Computed values

## GaAl<sub>2</sub>AsSb<sub>2</sub> [Cm], (010) slab, 6.4 Å thick
N12 results
surface formation energy: 0.5 J m⁻²

## CdAs2 [I4122], Ir substituting for Cd, 1 in 8
optPBE-vdW results
remark: doubtful: it includes the strain energy of another functional's geometry
energy of substitution: 1.9 eV

## Pd<sub>3</sub>Ni intermetallic [I4/mmm], (100) slab, 5.7 Å thick
vdW-DF-cx results
vacuum work function: 4.9 eV

## Rb2CuAgZn2S4 [C2/m]
hybrid DFT (HSE06) results
atomic volume: 25 Å3/atom

## CrFe2GaC [P4/mmm], neutral C vacancy, 30-atom cell
DFT (PBEsol) results
DOS near E<sub>F</sub> (about ±0.4 eV): 0.952 states/eV per atom
electron spin polarization in an energy window around E<sub>F</sub>: -12.35 %
total spin moment m<sub>s</sub> of the cell: 20.94 μB
largest local magnetic moment (spin contribution): 1.470 μB

## V<sub>4</sub>ZnC<sub>2</sub>S [P-6m2], (11-20) slab, 6.0 Å thick
hybrid DFT (HSE06) results
DOS near E<sub>F</sub> (about ±0.2 eV): 0.480 states/eV per atom

## iron cobalt silicide (Fe<sub>4</sub>CoSi) [P4/mmm]
N12 results
net magnetization: 1.6 μ_B/atom

## Ti<sub>2</sub>Ag intermetallic [I4/mmm], (101) slab, 8.4 Å thick
hybrid DFT (HSE06) results
remark: doubtful: it includes the strain energy of another functional's geometry
surface formation energy: 2.1 J m⁻²

## Eu<sub>2</sub>H<sub>3</sub>Br [P-3m1], (11-20) slab, 4.0 Å thick
DFT (PBEsol) results
electron affinity (EA): 2.1 eV

## InGeTe [R-3m], tin replacing indium (Sn<sub>In</sub>), 1 in every 8 substituted
PBEsol+D3(BJ) results
calculated gap between the highest occupied and lowest unoccupied levels: 0.000 eV

## ZrTi<sub>2</sub>In<sub>5</sub> intermetallic [I4/mmm], (100) slab, 10.6 Å thick
DFT (r2SCAN) results
vacuum work function: 4.1 eV

## RuRhPt<sub>6</sub> intermetallic [P4/mmm], neutral rhodium monovacancy (V<sub>Rh</sub>), 32 atoms per supercell
DFT (r2SCAN) results
DOS near E<sub>F</sub> (about ±0.4 eV): 1.432 states/eV per atom

## BeCd<sub>3</sub>Te<sub>3</sub>Se [R3m]
hybrid DFT (HSE06) results
bulk modulus B<sub>0</sub>: 47 GPa

## RuNbO4 [P-421m], F substituting for O (next to 1 Nb and 2 Ru), 1 in 16
SevenNet-l3i5 (machine-learned potential) results
energy of substitution: -0.5 eV

## ordered Mg<sub>0.5</sub>Cd<sub>0.25</sub>Zn<sub>0.25</sub>O [Cm], neutral interstitial hydrogen (H<sub>i</sub>), 32 atoms per supercell
DFT (r2SCAN) results
largest host-atom relaxation distance: 0.395 Å

## Zr2NbBi [P4/mmm]
DFT (PBEsol) results
remark: without LO-TO splitting
maximum zone-center phonon frequency (no LO-TO splitting): 207 cm^-1

## yttrium platinum phosphide (YPt<sub>3</sub>P) [Pm], neutral platinum monovacancy (V<sub>Pt</sub>) (12-fold site), 30 atoms per supercell, pure elements as reference
r²SCAN+SOC results
remark: doubtful: it includes the strain energy of another functional's geometry
defect formation energy: 1.7 eV

## rock-salt TaC, gallium replacing tantalum (Ga<sub>Ta</sub>), 1 in every 27 substituted
r²SCAN+SOC results
energy of substitution: 3.6 eV

## Sr<sub>2</sub>SbBr [I4<sub>1</sub>/amd], (101) slab, 5.8 Å thick
GW (G₀W₀@r²SCAN) results
calculated lowest direct band-gap energy E<sub>dir</sub>: 2.924 eV

## MgZr6Sn [P-6m2], Hf substituting for Zr (site 1 of 2), 1 in 18
DFT (PBEsol) results
energy of substitution: 0.1 eV

## orthorhombic WP, boron replacing phosphorus (B<sub>P</sub>), 1 in every 16 substituted
hybrid DFT (HSE06) results
energy of substitution: 1.1 eV

## HfAgZn, (11-20) film, about 9 Å thick
BEEF-vdW results
DOS near E<sub>F</sub> (about ±0.2 eV): 0.999 states/eV per atom

## platinum silver silicide (Pt<sub>5</sub>AgSi) [P4/mmm], arsenic replacing silicon (As<sub>Si</sub>), 1 in every 4 substituted
DFT (PBEsol) results
DOS near E<sub>F</sub> (about ±0.4 eV): 0.725 states/eV per atom

## magnesium nickel fluoride (MgNiF<sub>5</sub>) [C2/c], neutral interstitial oxygen (O<sub>i</sub>), 28 atoms per supercell
DFT (PBEsol) results
remark: not the ground state
DOS near E<sub>F</sub> (about ±0.4 eV): 0.250 states/eV per atom
electron spin polarization in an energy window around E<sub>F</sub>: 55.65 %
total spin moment m<sub>s</sub> of the cell: 4 μB
largest local magnetic moment (spin contribution): 0.873 μB

## TaNbCo<sub>3</sub>Al<sub>3</sub> intermetallic [P4mm], gold replacing cobalt (Au<sub>Co</sub>) (next to 4 Al, 4 Co and 4 Ta), 1 in every 12 substituted
hybrid DFT (HSE06) results
remark: doubtful
energy of substitution: 0.0 eV

## Ti<sub>5</sub>CuAl<sub>4</sub> intermetallic [P4/mmm], (101) slab, 5.5 Å thick
hybrid DFT (HSE06) results
calculated band gap: 0.0 eV

## ordered In<sub>0.25</sub>Al<sub>0.75</sub>As<sub>0.5</sub>Sb<sub>0.5</sub> [R3m]
MS-PBEl results
remark: doubtful: it includes the strain energy of another functional's geometry
heat of formation: -0.3 eV per atom

## Tl<sub>4</sub>Br<sub>3</sub>At [Cmmm], mercury replacing thallium (Hg<sub>Tl</sub>) (next to 2 At and 4 Br), 1 in every 16 substituted
DFT (r2SCAN) results
lattice constant a: 9.524 Å
length of lattice vector b: 13.64 Å
lattice constant c: 4.811 Å
mean dopant-site bond length (CN = 6): 3.332 Å
relative change in volume per atom: -1.142 %

## CaCo2BP [I4mm], Pd substituting for Co, 1 in 10
hybrid DFT (HSE06) results
DOS near E<sub>F</sub> (about ±0.4 eV): 0.223 states/eV per atom

## Ti<sub>5</sub>NbAl<sub>6</sub> intermetallic [Immm], neutral interstitial oxygen (O<sub>i</sub>), 36 atoms per supercell, pure elements as reference
DFT (r2SCAN) results
defect formation energy: -3.6 eV

## Y<sub>3</sub>RhNi intermetallic [P2<sub>1</sub>/m], (010) slab, 3.9 Å thick
DFT (LDA) results
remark: doubtful: it includes the strain energy of another functional's geometry
surface formation energy: 1.4 J m⁻²

## Co3Cu4Al [P3m1]
OFR2 results
DOS near E<sub>F</sub> (about ±0.4 eV): 0.598 states/eV per atom
electron spin polarization in an energy window around E<sub>F</sub>: -45.32 %
largest local magnetic moment (spin contribution): 1.738 μB